Simulation summary

Compound; Symmetry; System; Functional; Remark; Result
Ca2FeRu3Si2P2; Cm, No. 8; -; PET-OMat-S (machine-learned potential); -; "VRH shear modulus G 76.03 GPa; modulus of elasticity (Hill average) 186.1 GPa; highest phonon frequency at q = 0 for the cell used in the calculation 412.5 cm⁻¹; relative energy vs. C2 ordering -1.641 meV/atom; isotropic Poisson ratio (VRH) 0.224; longitudinal sound speed in the polycrystalline material 6.109 km s⁻¹"
Ag5Si; Amm2, No. 38; +1% uniaxial strain along [100]; PET-MAD-S 1.6 (machine-learned potential); -; mean atomic volume 17 Å^3/atom
Ta12FeOs3; I4/mmm, No. 139; -; DFT (PBEsol); -; "density of states within about 0.4 eV of the Fermi energy 0.574 states/eV per atom; degree of spin polarisation around EF 10.57 %; highest spin moment of any atom 1.086 μ_B"
MgLa2CoC; P4/mmm, No. 123; -; PBEsol+DMFT; -; "largest screened d-shell local moment in the paramagnetic phase 0.236 μ_B; largest instantaneous d-shell magnetic moment 1.526 μ_B; quasiparticle mass enhancement 1.194"
CsAgZnSe2; Cmme, No. 67; on the lattice of CsAuZnSe2; HSE06 hybrid DFT; -; average electron effective mass 0.27 m_e
Cu4CoSi2S7; C2, No. 5; -; PBE0-1/3; not the ground state; calculated energy band gap 3.5 eV
ScSbSe3; -; sheet, -0.8% biaxial strain in its plane; PET-OMAD-S (machine-learned potential); -; "strain energy per atom 0.926 meV/atom; mean in-plane stress (σxx + σyy)/2 (negative in compression) -0.708 N/m"
Sc4ZrNi5; P4/mmm, No. 123; +4.5% shear strain between [001] and [100]; r2SCAN meta-GGA; -; "average nearest-neighbor distance 2.684 angstrom; shortest Zr–X distance (X in the first shell) 2.667 angstrom; d_max from Zr to its first coordination shell 2.740 angstrom"
Ba3In2As2P2; Cm, No. 8; +0.75% biaxial strain in the (001) plane; HSE06 hybrid DFT; -; d_max from Ba to its first coordination shell 3.810 angstrom
wurtzite magnesium telluride; -; -; r2SCAN meta-GGA; without LO-TO splitting; top zone-centre optical mode 263 cm⁻¹
Ca2TaHfO6; R3, No. 146; -; MACE-MPA-0 (machine-learned potential); -; E_form -3.3 eV/atom
C6H4ClNO2; P-1; at 4.5 GPa; r2SCAN+D3(BJ); -; directionally averaged hole effective mass (harmonic mean) 2.711 m_e
Cu2PbS2Te; Imm2; at 1.5 GPa; HSE06 hybrid DFT; -; density of states within about 0.2 eV of the Fermi energy 0.548 states/eV per atom
CuZn2AlTe4; Aem2, No. 39; -; optB86b-vdW; doubtful: it includes the strain energy of another functional's geometry; E_form -0.4 eV/atom
C2H6Cd; P21/c, No. 14; -; HSE06+D3; -; calculated energy band gap 4.8 eV
K2NaTa3O9; P-3m1, No. 164; -; HSE06 hybrid DFT; -; calculated direct gap Eg,dir 3.790 eV